We ran r²SCAN on ErWO₄Cl [C2/m] and found that its occupation n_5d per Er atom is 1.2, its normalized first moment of the occupied Er 5d projected density of states about the VBM is -3.34 eV, its occupation n_5d per W atom is 3.1, its normalized first moment of the occupied W 5d projected density of states about the VBM is -4.61 eV, its occupation n_2p per O atom is 4.8 and its normalized first moment of the occupied O 2p projected density of states about the VBM is -3.07 eV.
When calcium aluminum titanium oxide (Ca₂AlTiO₅) [Cc] is calculated with r2SCAN+U, the occupation n_3p per Al atom is 0.7, the normalized first moment of the occupied Al 3p projected density of states about the VBM is -6.22 eV, the occupation n_3d per Ti atom is 2.2, the normalized first moment of the occupied Ti 3d projected density of states about the VBM is -3.47 eV, the occupation n_2p per O atom is 5.2 and the normalized first moment of the occupied O 2p projected density of states about the VBM is -4.97 eV.
We ran r2SCAN+rVV10 on C₁₆H₁₂Br₂N₂ [Cc] and found that its occupation n_4p per Br atom is 5.0 and its normalized first moment of the occupied Br 4p projected density of states about the VBM is -3.40 eV.
We ran r²SCAN on intermetallic Ba₃SrAg₄ [Pm] and found that its occupation n_5p per Ba atom is 6.0, its band center ε_5p − E_F of occupied Ba states is -14.42 eV, its occupation n_4d per Ag atom is 9.9 and its band center ε_4d − E_F of occupied Ag states is -4.95 eV.
We ran r²SCAN on scandium silver antimonide (ScAg₂Sb) [P4/mmm] and found that its occupation n_5p per Sb atom is 3.9 and its band center ε_5p − E_F of occupied Sb states is -3.38 eV.
We ran r2SCAN+rVV10 on potassium bismuth plutonium sulfide (K₃BiPu₂S₆) [C2/m] and found that its occupation n_5f per Pu atom is 5.3, its normalized first moment of the occupied Pu 5f projected density of states about the VBM is -0.59 eV, its occupation n_3p per S atom is 4.8 and its normalized first moment of the occupied S 3p projected density of states about the VBM is -2.78 eV.
We ran r²SCAN on intermetallic VFe₄Rh [Cmmm] and found that its occupation n_3d per V atom is 3.9, its band center ε_3d − E_F of occupied V states is -2.45 eV, its occupation n_3d per Fe atom is 6.7, its band center ε_3d − E_F of occupied Fe states is -3.07 eV, its occupation n_4d per Rh atom is 8.4 and its band center ε_4d − E_F of occupied Rh states is -3.42 eV.
When silver copper cobalt fluoride (Ag₂CuCoF₆) [P2₁/c] is calculated with r2SCAN+U, the occupation n_4d per Ag atom is 10, the normalized first moment of the occupied Ag 4d projected density of states about the VBM is -1.41 eV, the occupation n_3d per Cu atom is 9.1, the normalized first moment of the occupied Cu 3d projected density of states about the VBM is -2.46 eV, the occupation n_3d per Co atom is 7.1 and the normalized first moment of the occupied Co 3d projected density of states about the VBM is -2.92 eV.
When AgPdSbTe₃ [Pnma] is calculated with r2SCAN+rVV10, the occupation n_5p per Sb atom is 3.0, the band center ε_5p − E_F of occupied Sb states is -3.61 eV, the occupation n_5s per Te atom is 1.9, the band center ε_5s − E_F of occupied Te states is -11.73 eV, the occupation n_5p per Te atom is 4.3 and the band center ε_5p − E_F of occupied Te states is -3.33 eV.
When NaRa4CuO4(CO3)2 [I-42m] is calculated with r²SCAN, the occupation n_3d per Cu atom is 9.0, the normalized first moment of the occupied Cu 3d projected density of states about the VBM is -2.99 eV, the occupation n_2p per C atom is 1.4, the normalized first moment of the occupied C 2p projected density of states about the VBM is -6.65 eV, the occupation n_2p per O atom is 5.0 and the normalized first moment of the occupied O 2p projected density of states about the VBM is -2.87 eV.
When nickel gold telluride (NiAuTe₂) [R3̄m] is calculated with r2SCAN+rVV10, the occupation n_3d per Ni atom is 8.8, the band center ε_3d − E_F of occupied Ni states is -2.69 eV, the occupation n_5d per Au atom is 9.7, the band center ε_5d − E_F of occupied Au states is -3.66 eV, the occupation n_5s per Te atom is 1.8 and the band center ε_5s − E_F of occupied Te states is -11.98 eV.
When Bi2TeO5 [P21/c] is calculated with r²SCAN, the occupation n_5p per Te atom is 1.9, the normalized first moment of the occupied Te 5p projected density of states about the VBM is -4.59 eV, the occupation n_2p per O atom is 5.0 and the normalized first moment of the occupied O 2p projected density of states about the VBM is -2.87 eV.
When NH₄HPO₃F [P1̄] is calculated with r2SCAN+rVV10, the occupation n_2p per O atom is 5.0, the normalized first moment of the occupied O 2p projected density of states about the VBM is -2.26 eV, the occupation n_2p per F atom is 5.5 and the normalized first moment of the occupied F 2p projected density of states about the VBM is -4.76 eV.
We ran r²SCAN on calcium gold germanide (Ca₃Au₈Ge₃) [C2/m] and found that its occupation n_5d per Au atom is 9.7, its band center ε_5d − E_F of occupied Au states is -4.77 eV, its occupation n_4s per Ge atom is 1.7, its band center ε_4s − E_F of occupied Ge states is -8.70 eV, its occupation n_4p per Ge atom is 3.3 and its band center ε_4p − E_F of occupied Ge states is -3.60 eV.
We ran r²SCAN on barium palladium boride (BaPd₄B) [P6/mmm] and found that its occupation n_5p per Ba atom is 5.9, its band center ε_5p − E_F of occupied Ba states is -13.21 eV, its occupation n_4d per Pd atom is 9.3, its band center ε_4d − E_F of occupied Pd states is -2.82 eV, its occupation n_2p per B atom is 2.4 and its band center ε_2p − E_F of occupied B states is -4.25 eV.
When potassium thallium indium bromide (K₃Tl₄InBr₈) [R3̄m] is calculated with r2SCAN+rVV10, the occupation n_3p per K atom is 6.0, the normalized first moment of the occupied K 3p projected density of states about the VBM is -13.48 eV, the occupation n_6s per Tl atom is 2.0, the normalized first moment of the occupied Tl 6s projected density of states about the VBM is -4.57 eV, the occupation n_6p per Tl atom is 0.8 and the occupation n_5s per In atom is 1.9.
We ran r²SCAN on Sr2Eu(PO4)2 [R-3m] and found that its occupation n_5d per Eu atom is 0.7, its normalized first moment of the occupied Eu 5d projected density of states about the VBM is -7.62 eV, its occupation n_4f per Eu atom is 7.0, its normalized first moment of the occupied Eu 4f projected density of states about the VBM is -0.11 eV, its occupation n_3p per P atom is 1.0 and its normalized first moment of the occupied P 3p projected density of states about the VBM is -9.66 eV.
When intermetallic CaMn₂Bi₂ [P2₁/m] is calculated with r²SCAN, the occupation n_3d per Mn atom is 5.5, the normalized first moment of the occupied Mn 3d projected density of states about the VBM is -3.77 eV, the occupation n_6s per Bi atom is 1.8, the normalized first moment of the occupied Bi 6s projected density of states about the VBM is -11.19 eV, the occupation n_6p per Bi atom is 4.5 and the normalized first moment of the occupied Bi 6p projected density of states about the VBM is -2.61 eV.
We ran r2SCAN+rVV10 on rubidium bismuth plutonium sulfide (Rb₃Bi₂PuS₆) [C2/m] and found that its occupation n_4p per Rb atom is 6.0, its normalized first moment of the occupied Rb 4p projected density of states about the VBM is -11.47 eV, its occupation n_6s per Bi atom is 2.0, its normalized first moment of the occupied Bi 6s projected density of states about the VBM is -10.48 eV, its occupation n_6p per Bi atom is 2.1 and its occupation n_6d per Pu atom is 2.0.
When intermetallic MgMnPt₂ [P4/mmm] is calculated with r²SCAN, the occupation n_3d per Mn atom is 5.5, the band center ε_3d − E_F of occupied Mn states is -3.01 eV, the occupation n_5d per Pt atom is 9.3 and the band center ε_5d − E_F of occupied Pt states is -3.41 eV.
When calcium scandium tungsten oxide (Ca₂ScWO₆) [C2/m] is calculated with r2SCAN+U, the occupation n_3d per Sc atom is 1.2, the normalized first moment of the occupied Sc 3d projected density of states about the VBM is -4.75 eV, the occupation n_5d per W atom is 3.3, the normalized first moment of the occupied W 5d projected density of states about the VBM is -5.41 eV, the occupation n_2p per O atom is 5.1 and the normalized first moment of the occupied O 2p projected density of states about the VBM is -4.24 eV.
We ran r²SCAN on tetragonal BaTiO₃ [P4mm] and found that its occupation n_5p per Ba atom is 5.9, its normalized first moment of the occupied Ba 5p projected density of states about the VBM is -10.25 eV, its occupation n_3d per Ti atom is 2.0, its normalized first moment of the occupied Ti 3d projected density of states about the VBM is -3.06 eV, its occupation n_2p per O atom is 5.1 and its normalized first moment of the occupied O 2p projected density of states about the VBM is -2.18 eV.
When LiRh(IO3)4 [P-1] is calculated with r2SCAN+rVV10, the occupation n_4d per Rh atom is 7.2, the normalized first moment of the occupied Rh 4d projected density of states about the VBM is -2.05 eV, the occupation n_5p per I atom is 2.2, the normalized first moment of the occupied I 5p projected density of states about the VBM is -6.10 eV, the occupation n_2p per O atom is 4.8 and the normalized first moment of the occupied O 2p projected density of states about the VBM is -3.56 eV.
We ran r²SCAN on intermetallic Ba₂Pd₄AuGa₃ [P4̄m2] and found that its occupation n_4s per Ga atom is 1.4, its band center ε_4s − E_F of occupied Ga states is -6.26 eV, its occupation n_4p per Ga atom is 2.2 and its band center ε_4p − E_F of occupied Ga states is -2.64 eV.